α-cristobalite SiO2(101) surface with 4.9 single silanol groups per nm², C atom (in C4H12NO3Si; bonded to 2 H, O and Si) of the adsorbed product of the step O-SiMe2(NMe2)* + O3 → O-SiMe(NMe2)(CH2-OOOH)* (earlier: SiMe2(NMe2)2 binds at O-H and loses NMe2 as HNMe2), surface coverage 0.61 nm⁻²
functional: r2SCAN+rVV10
remark: the product may have lower forms
C–H bond length: 1.10 Å
C–O bond length: 1.41 Å
C–Si bond length: 1.89 Å
z coordinate relative to the highest non-hydrogen atom of the slab without adsorbate: 2.2 Å